Crystal & Case & Theory & Remark & Result \\
\hline
GeSe$_{2}$ in the amorphous state & reaction Ge-Se + HCl → Ge-Cl + H-Se of one molecule with one Ge-Se bond, attack on Ge bonded to 4 Se, cleaving one typical 2.36 Å bond to Se that bridges 2 Ge at 102° & rev-vdW-DF2 on r2SCAN+rVV10 geometries & the same calculation in r2SCAN+rVV10 missed its lab check on reaction energies; a learned potential made the glass & energy change on reaction, starting from the free gas and the gas-free glass (negative when favoured) 0.39 eV \\
reaction Ni(tmeda)Cl2* → Ni(CH3N(CH2)CH2CH2N(CH3)CH3)Cl2* + H* on Al-terminated NiAl(100) & tmeda: tetramethylethylenediamine & rev-vdW-DF2 & this method puts whole depositions too far uphill & ΔE$_{r}$ (each adsorbed species calculated separately) -0.83 eV \\
LaAlO$_{3}$ in the amorphous state & reaction Al-O + NH3 → Al-NH2 + H-O of one molecule with one Al-O bond, one typical bond, r(Al–O) = 1.79 Å, CN(attacked Al) = 4 O, CN(leaving O) = 2 Al + 1 La, θ at O = 93°, 126° relative to the bond & r2SCAN on r2SCAN+rVV10 geometries & the same calculation in r2SCAN+rVV10 missed its lab check on reaction energies; a learned potential made the glass; other bonds change too; the search is unsure in glasses with a metal; the attacked bond doesn't fully break; includes a lasting rearrangement of the glass & energy change on reaction, starting from the free gas and the gas-free glass (negative when favoured) 1.47 eV \\
the reaction Ni(PF3)3* → Ni(PF3)2* + PF3* on Al-terminated Ni2Al3(10-11) & - & optB88-vdW//rev-vdW-DF2 & this method puts whole depositions too far uphill; an adsorbate has partly split & ΔE$_{r}$ (each adsorbed species calculated separately) -2.03 eV \\
SiCl$_{2}$F$_{2}$* → SiCl$_{2}$F* + F* on Si-terminated ZrSi$_{2}$(021) (c < a < b) & - & optB88-vdW//rev-vdW-DF2 & not checked against measurements & ΔE$_{r}$ (each adsorbed species calculated separately) -0.90 eV \\
Al(CH$_{3}$O)I* → Al(CH$_{3}$O)* + I* on D0₂₃-ZrAl$_{3}$(110), Al-terminated & - & RPBE//rev-vdW-DF2 & this method puts whole depositions too far uphill & ΔE$_{r}$ (each adsorbed species calculated separately) 0.39 eV \\
reaction SiCl* → Cl* + Si* on Si-terminated NiSi2(111) precovered with 15.6 Si per nm² & supercell area of 1.15 nm² & rev-vdW-DF2 & not checked against measurements; the surface itself rearranges & ΔE$_{r}$ (each adsorbed species calculated separately) 0.15 eV \\
Ga$_{2}$O$_{3}$ in the amorphous state & reaction Ga-O + H2S → Ga-SH + H-O of one molecule with one Ga-O bond, single 1.91 Å bond picked for low TS energy, attacked Ga 5-fold coordinated by O, leaving O 3-fold coordinated by Ga with its other bonds at 120° and 121° to this one & r2SCAN+rVV10 & this method missed its lab check on reaction energies; a learned potential made the glass; other bonds change too; the search is unsure in glasses with a metal; the attacked bond doesn't fully break & energy change on reaction, starting from the free gas and the gas-free glass (negative when favoured) 0.38 eV \\
dimerized Si$_{0.5}$Ge$_{0.5}$(100)-(2×1) with all dimer atoms singly capped by fluorine & etch step (*Si)GeF3 + *Ge-F → *Si + *Ge + GeF4(g) (GeF4 leaving, with a neighbour's F; once the site has reacted with 2 F2), at the Ge that starts bonded to F at 1.70, F at 1.76, F at 1.76, F at 2.27 and Si at 2.37 Å, whose 2.37 Å bond breaks, 1.22 nm² cell & HSE06-D3(BJ)//r2SCAN+rVV10 & r2SCAN+rVV10 missed its lab check on desorption; may include the relief of strain in an etched pit; one random arrangement of the alloy & reaction energy for infinitely separated products 1.52 eV; desorption energy of the gas-phase product 0.44 eV \\
the reaction CH2C* → CHC* + H* on Al/Cu-terminated θ-CuAl2(101) & - & r2SCAN+rVV10//rev-vdW-DF2 & not checked against measurements; the surface itself rearranges & ΔE$_{r}$ (each adsorbed species calculated separately) 0.12 eV \\
amorphous La2Si2O7 & reaction La-O + HCl → La-Cl + H-O of one molecule with one La-O bond, at one 2.43 Å bond picked for a low transition state, with the attacked La bonded to 9 O, and the leaving O to 1 Si and 2 La at angles of 103° and 110° to the bond & r2SCAN on r2SCAN+rVV10 geometries & the same calculation in r2SCAN+rVV10 missed its lab check on reaction energies; a learned potential made the glass; other bonds change too; the search is unsure in glasses with a metal; the molecule falls apart with no barrier; the attacked bond doesn't fully break & energy change on reaction, starting from the free gas and the gas-free glass (negative when favoured) -1.08 eV \\
the reaction HfF2* → HfF* + F* on Hf/N-terminated HfN(100) & - & RPBE//rev-vdW-DF2 & this method puts whole depositions too far uphill & ΔE$_{r}$ (each adsorbed species calculated separately) 0.53 eV \\
amorphous GeSe & reaction Ge-Se + CH3OH → Ge-OCH3 + H-Se of one molecule with one Ge-Se bond, at one 2.41 Å bond picked for a low transition state and for a low product, with the attacked Ge bonded to 1 Se and 3 Ge, and the leaving Se to 2 Ge at an angle of 113° to the bond & r2SCAN+rVV10 & this method missed its lab check on reaction energies; a learned potential made the glass; the attacked bond doesn't fully break & energy change on reaction, starting from the free gas and the gas-free glass (negative when favoured) 0.45 eV \\
clean Ir(111) & reaction SiMe3(NMe2) → SiMe3* + NMe2* (dissociative adsorption), 1.02 nm² supercell & RPBE//r2SCAN+rVV10 & not checked against measurements & reaction energy at the most stable site found, from separated reactants to product 0.50 eV \\
SiH$_{2}$Cl* → SiH$_{2}$* + Cl* on the Sc/Si-terminated ScSi(010) surface (lattice constants c < a < b) & - & rev-vdW-DF2 & not checked against measurements & ΔE$_{r}$ (each adsorbed species calculated separately) -1.11 eV \\
α-cristobalite SiO$_{2}$(101) with a surface F concentration of 4.9 × 10¹⁴ atoms/cm² & etch step (*O)SiF3 + ClF3(g) → *OClF2 + SiF4(g) (ClF3 breaking the last Si-O back bond; once the site has reacted with 2 HF), cell area 1.63 nm² & RPBE//r2SCAN+rVV10 & not checked against measurements; other bonds change too & ΔE (separated reactants → separated products) -0.09 eV; ΔE$_{rxn}$ from isolated reactants to adsorbed products (before desorption) 0.16 eV \\
SiH$_{4}$* → SiH$_{3}$* + H* on Br-precovered, Si-terminated Mo$_{3}$Si(110) (7.4 Br/nm²) & supercell area of 1.35 nm² & RPBE//rev-vdW-DF2 & not checked against measurements; the layer rearranges into a higher form than its reference, and a lower one may exist; an adsorbed state may be short-lived & ΔE$_{r}$ (each adsorbed species calculated separately) 1.10 eV \\
otherwise clean Si(001)-2×1 & reaction SbH2* → SbH* + H* (decomposition of an adsorbed fragment; the group's H moves to a surface Si atom that is three or more bonds from its site, and its Sb atom bonds to a surface Si atom that is bonded to its site) at the two atoms of one dimer (Si-SbH2 and Si-H), 2.36 nm² cell & HSE06-D3(BJ)//r2SCAN+rVV10 & not checked against measurements; a bare dimer is flat rather than buckled in some state & energy of the products relative to the reactants -0.31 eV; ΔE$_{r}$ (product at best site found) -1.31 eV \\
the reaction SiH3CH3* → CH3* + SiH3* on Si-terminated CoSi2(111) precovered with 5.4 CH3 per nm² & 1.12 nm² cell & optB88-vdW//rev-vdW-DF2 & not checked against measurements; the surface itself rearranges; the layer rearranges into a lower form than its reference & ΔE$_{r}$ (each adsorbed species calculated separately) -0.75 eV \\
the reaction H2* → 2 H* on Si-terminated tetragonal WSi2(112) precovered with 12.1 O per nm² & 1.24 nm² cell & rev-vdW-DF2 & not checked against measurements; the surface itself rearranges; the layer rearranges into a higher form than its reference, and a lower one may exist; may include a further rebuilding of the surface; the products may have a lower form, or attract & ΔE$_{r}$ (each adsorbed species calculated separately) -0.02 eV \\
H-transfer step from adsorbed CH$_{3}$N(C)CHCH(O)N(CH$_{3}$)CH$_{3}$ to the Co(0001) surface, CH$_{3}$N(C)CHCH(O)N(CH$_{3}$)CH$_{3}$* → CH$_{3}$N(C)CHCH(O)N(CH$_{2}$)CH$_{3}$* + H* & - & rev-vdW-DF2 & not checked against measurements & ΔE$_{r}$ (each adsorbed species calculated separately) 0.02 eV \\
CH$_{3}$OH* dissociation to CH$_{3}$O* and H* on Mo/Si-terminated t-MoSi$_{2}$(110) & - & RPBE//rev-vdW-DF2 & not checked against measurements & ΔE$_{r}$ (each adsorbed species calculated separately) -0.24 eV \\
reaction Al(iPr-amd)I2* → AlI2* + iPr-amd* on Al/Cu-terminated η2-CuAl(001) (axes b < c < a) & iPr-amd: N,N'-diisopropylacetamidinate & RPBE//rev-vdW-DF2 & this method puts whole depositions too far uphill & ΔE$_{r}$ (each adsorbed species calculated separately) -0.29 eV \\
surface reaction CH$_{2}$C(O)CHC(CH$_{2}$)O_ads → CH$_{2}$C(O)CHC(CH)O_ads + H_ads on RuAl(110), Al/Ru termination & - & r2SCAN+rVV10//rev-vdW-DF2 & not checked against measurements; the slab's lower magnetic state isn't used & ΔE$_{r}$ (each adsorbed species calculated separately) -0.35 eV \\